Simulation summary

Compound, Space group, Case, Method, Remark, Result
Hf1 O8 Ti2 Zr1, "Cm, monoclinic", +3.38% shear deformation between [010] and [100], r²SCAN, -, average nearest-neighbor distance ⟨dNN⟩ 1.910 Å; minimum first-shell coordination distance d_min of Hf 1.939 Å; longest Hf bond length in the first coordination shell 2.242 Å
Mg1 S6 Se2 Zn7, "P3m1, trigonal", -, PBEsol, -, harmonic mean of the directional hole effective masses 0.394 m0
Hg2 Se1 Te1, "R3m, rhombohedral", -, PET-OMat-S (machine-learned potential), -, lowest Γ-point phonon frequency excluding acoustic modes (imaginary reported as negative) 22.97 1/cm
Al8 Fe4 Zr1, "I4/mmm, tetragonal", without spin polarization, LAK, "doubtful: the average over energy may be far from the value at the Fermi level itself, and can even change the other way", electronic DOS in a window of about ±0.4 eV centered on the Fermi energy 0.874 states/eV per atom